GaP, vacancy-tellurium pair (VP–TeP), charge +1, spin 1/2, about C1 symmetry, nucleus: P with 4 Ga at 2.35 to 2.43 Å, 5.78 Å from the atom with the most spin / r2SCAN on HSE06 geometries (remark: this charge is never the stable one; the isotropic part lacks core polarization) / isotropic component of the phosphorus-31 hyperfine tensor 123 MHz / b(³¹P) (A∥ = a + 2b) 7.95 MHz
InP, phosphorus-phosphorus pair (PIn–PIn), charge +1, spin 1/2, about C1 symmetry, nucleus: P with 1 P at 2.23 Å and 3 In at 2.59 to 2.64 Å, 4.1 Å from the atom with the most spin / r2SCAN on HSE06 geometries (remark: this charge is never the stable one; the isotropic part lacks core polarization) / isotropic component of the phosphorus-31 hyperfine tensor 96.6 MHz / b(³¹P) (A∥ = a + 2b) 19.3 MHz